{"compound": "chalcopyrite CdSiAs2", "space_group": "I-42d", "method": "r²SCAN, Reuss's bound at 300 K", "r2SCAN Reuss-averaged bulk modulus at 300 K [GPa]": 66.4}
{"compound": "RuIr₂", "space_group": "No. 71", "method": "r²SCAN, Reuss's bound at 300 K", "r2SCAN Reuss-averaged bulk modulus at 300 K [GPa]": 353.6}
{"compound": "Ca₂NiRh₄B₄", "space_group": "No. 69", "method": "r²SCAN, Reuss's bound at 300 K", "r2SCAN Reuss-averaged bulk modulus at 300 K [GPa]": 150.2}
{"compound": "Ag₂SiS₃", "space_group": "No. 14", "method": "r²SCAN, Reuss's bound at 300 K", "r2SCAN Reuss-averaged bulk modulus at 300 K [GPa]": 37.8}
{"compound": "Pb₃GeO₈", "space_group": "No. 71", "method": "r²SCAN, Reuss's bound at 300 K", "r2SCAN Reuss-averaged bulk modulus at 300 K [GPa]": 138.9}
{"compound": "LaFe₂P₂", "space_group": "No. 139", "method": "r²SCAN, Reuss's bound at 300 K", "r2SCAN Reuss-averaged bulk modulus at 300 K [GPa]": 89.7}
{"compound": "X2-scandium monosilicate", "method": "r²SCAN, Reuss's bound at 300 K", "r2SCAN Reuss-averaged bulk modulus at 300 K [GPa]": 131.6}
{"compound": "MgZnTeSe", "space_group": "No. 160", "method": "r²SCAN, Reuss's bound at 300 K", "r2SCAN Reuss-averaged bulk modulus at 300 K [GPa]": 47.6}